Calculated properties

orthorhombic Zr3Pd4P3 [Pnma] by r²SCAN -> C44 92.0 GPa, C55 71.0 GPa, C66 94.5 GPa
triclinic SrGeO3 [P-1] by r²SCAN -> C24 -13.9 GPa, C25 -0.2 GPa, C26 -3.0 GPa, C34 -1.5 GPa, C35 2.2 GPa, C36 0.5 GPa
Sc3CoPt2 [Cmmm] by r²SCAN -> C44 63.3 GPa, C55 63.6 GPa, C66 46.9 GPa
K2Si2O5 [Cc] by r²SCAN -> C11 50.5 GPa, C12 25.8 GPa, C13 17.2 GPa, C22 101 GPa, C23 26.7 GPa, C33 108 GPa
Heusler ScPt2Al by r²SCAN -> C11 172 GPa, C12 168 GPa, C44 38.6 GPa
monoclinic La8Rh3Ir2 [C2/m] by r²SCAN -> C44 14.3 GPa, C55 15.9 GPa, C66 19.2 GPa, C15 2.6 GPa, C25 1.5 GPa, C35 2.5 GPa
monoclinic FeBr2 [C2/m] by r²SCAN+U+rVV10 (remark: elastically unstable) -> C46 -5.0 GPa
orthorhombic TaVMo6 [Cmmm] by r²SCAN -> C11 466 GPa, C12 151 GPa, C13 153 GPa, C22 399 GPa, C23 219 GPa, C33 398 GPa
Zr2RhPt [Amm2] by r²SCAN -> C11 241 GPa, C12 153 GPa, C13 164 GPa, C22 192 GPa, C23 131 GPa, C33 249 GPa
orthorhombic Hf2Co2Ga [Immm] by r²SCAN -> C11 220 GPa, C12 112 GPa, C13 130 GPa, C22 288 GPa, C23 93.0 GPa, C33 231 GPa
monoclinic Na2Ti3O7 [P2_1/m] by r²SCAN -> C46 -8.6 GPa
triclinic Gd4Hf3O12 [P-1] by r²SCAN -> C24 8.8 GPa, C25 -6.6 GPa, C26 -2.8 GPa, C34 14.4 GPa, C35 -4.4 GPa, C36 -2.9 GPa